PBEsol run on orthorhombic As₂CdPb₂ [Cmc2₁], (100) facet, 6.7 Å film finished: ionisation energy = 3.98 eV
vdW-DF-C09 run on monoclinic AuNi [C2/m], (001) facet, 4.3 Å film finished: work function = 5.16 eV
LDA run on IrMn₃, (0001) surface slab, about 8 Å thick, with Al for the outermost Mn finished: theoretical Eg = 0.00 eV
PBEsol run on L12 MnNi3 [Pm-3m], (111) surface, 8.2 Å film (remark: doubtful: it includes the strain energy of another functional's geometry) finished: specific surface energy = 2.38 J m⁻²
PBEsol run on trigonal ordered CdSe₀.₅Te₀.₅ [P3m1], (112̄0) facet, 6.6 Å film (remark: doubtful: it includes the strain energy of another functional's geometry) finished: specific surface energy = 0.27 J m⁻²
HSE06 run on hexagonal ordered Mg₀.₅Zn₀.₅Se [P6₃mc], (101̄0) facet, 3.6 Å film finished: theoretical Eg = 3.53 eV
LDA run on hexagonal GaSn [P6₃/mmc], (101̄0) facet, 3.8 Å film finished: DOS within ~0.2 eV of EF = 0.652 states/eV per atom
BLYP run on orthorhombic Ru₅Si₃ [Pbam], (100) facet, 13.0 Å film finished: DOS within ~0.2 eV of EF = 0.828 states/eV per atom
HSE06@PBE run on Na3AlGeSe [Ima2], (010) surface, 6.9 Å film finished: EA = 1.88 eV
PBEsol run on AuGaAl, (110) film, about 11 Å thick, with Mg for the outermost Al finished: average nearest-neighbour interatomic distance = 2.591 Å, vertical distance between the top and bottom atoms = 9.334 Å, nearest-neighbour separation between a substitutional atom and the host film = 2.732 Å
HSE06@PBE run on orthorhombic ordered Hf₀.₅Zr₀.₅O₂ [Pban] finished: theoretical largest spacing between adjacent energy levels near the Fermi level = 6.247 eV, theoretical E_LUMO − E_HOMO = 6.247 eV
PBEsol run on monoclinic GePt₃ [C2/m], (010) facet, 3.9 Å film finished: DOS within ~0.2 eV of EF = 0.786 states/eV per atom
LDA run on trigonal ordered In₀.₅Ga₀.₅P [P3m1], neutral In self-interstitial (Inᵢ), 32-atom cell finished: maximum atomic displacement in the host lattice = 2.791 Å
PBEsol run on monoclinic C₂Hf₅N₃ [C2/m], B substitutional on C (B_C), 1 in 6 finished: ΔE_sub = 1.07 eV
PBEsol+D3(BJ) run on trigonal ordered Mg₀.₅Zn₀.₅O [P3m1], neutral Mg-on-Zn antisite defect (Mg_Zn) (site 1 of 2), 32-atom cell, from the pure elements (remark: doubtful: it includes the strain energy of another functional's geometry) finished: ΔEf = -2.47 eV
r2SCAN+D3(BJ) run on trigonal S₃SeSnZr [P3m1], neutral Se vacancy (V_Se), 24-atom cell, from the pure elements finished: ΔEf = 3.64 eV